Calculated properties

Compound, Space group, System, Theory, Remark, Result
tetragonal TiSrO3, I4/mcm, "Ni substituting for Ti (Ni_{Ti}), net spin moment: 0 μB for charge 0, 1 μB for charge -1", hybrid DFT (HSE06), one charge is never the lowest (negative U); depends on the cell's size; may include a distortion of the host itself, transition level ε(0/-) measured from the VBM 0.89 eV; transition level ε(0/-) measured down from the CBM 2.47 eV
reaction IrCp(CO)2* → Ir(cyclo[CCHCHCHCH])(CO)2* + H* on Ir(111) precovered with 1.2 (Cp) per nm², -, in-plane cell area 1.61 nm², harmonic transition-state theory on r2SCAN+rVV10//rev-vdW-DF2, "the same calculation in rev-vdW-DF2 missed its lab check on clean surfaces' barriers; an adsorbate's ring lies on the surface, and has nearly left its metal; may be too fast, as any rise to the separated fragments isn't counted", "log10(k_1/s⁻¹), forward step, T = 200 °C 7.4; log10(k_1/s⁻¹), forward step, T = 300 °C 8.5; log10(k_1/s⁻¹), forward step, T = 400 °C 9.2"
single Sb adatom at a close-packed step on the Ag(100) surface, -, -, transition-state theory on RPBE with r2SCAN+rVV10's prefactor, the same calculation in r2SCAN+rVV10 missed its lab check on barriers, per-path rate constant for interlayer hopping down the step at 25 °C 5.2e-06 s⁻¹; per-path rate constant for interlayer hopping down the step at 100 °C 0.019 s⁻¹; per-path rate constant for interlayer hopping down the step at 250 °C 210 s⁻¹; per-path rate constant for interlayer hopping down the step at 400 °C 37000 s⁻¹
Al diffusion along the coincidence interface of Rh(111) with Al-terminated α-Al2O3(0001), -, "3:1 surface unit cells, twist angle 30°, in-plane strain in Al2O3 of -2.2% and -2.2%", DFT-PBEsol, the same calculation in r2SCAN missed its lab check; an idealized interface; the cell's two interfaces act on each other across the thin layer, segregation energy from the energetically most favorable site in bulk rhodium (negative if exothermic) -0.36 eV
"Ga-site-doped InGaZnO4 (R3m, Ta/(Ta + Ga) = 4 at.%, N_Ta = 4.9×10²⁰ cm⁻³)", -, "non-SOC calculation, crystal with distinct Ga and Zn layers, ordered array of charge-neutral dopants, undoped lattice constants from r2SCAN", LAK on r2SCAN geometries, the same calculation in HSE06 missed its lab check, "m*_opt ∥ c (undoped host, rigid bands, same n) 0.426 mₑ; optical effective mass perpendicular to the c axis (undoped host, rigid bands, same electron concentration) 0.412 mₑ"
amorphous In-Zn oxide (In:Zn = 1:2), -, "O atom (bonded to 2 In and 2 Zn; 3.03 Å from the defect) at an O vacancy (charge +2; the missing O was bonded to 2 In and 2 Zn; nearest metals In at 2.4 Å, Zn at 2.5 Å, Zn at 2.7 Å, In at 2.8 Å and Zn at 2.9 Å)", LAK on r2SCAN geometries, such values missed their lab check; a learned potential made the glass; includes a lasting rearrangement of the glass, ¹⁷O NMR quadrupolar coupling parameter C_Q -2.50 MHz
hydroxylated monoclinic HfO2(001) slab carrying 7.6 bridging OH groups per square nanometer, -, "band of the O-H stretch of OH bonded to two Hf (one mode per cell) at the reacting site after the step O-H* + MoO2Cl2 → O-MoO2Cl* + HCl, in-plane cell area of 1.1 nm²", DFT-PBEsol, such values missed their lab check in r2SCAN+rVV10; the product may have lower forms, band position (harmonic approximation) 3733 cm⁻¹
clean germanium (111) surface with a 2×2 array of adatoms, -, "neutral Sb atom on Ge's site, A = 1.66 nm² per surface cell", HSE06-D3(BJ)//r2SCAN+rVV10, r2SCAN+rVV10 missed its lab check; its electronic state is in doubt, "E_seg (layer 6 → layer 2), negative if favorable -0.61 eV"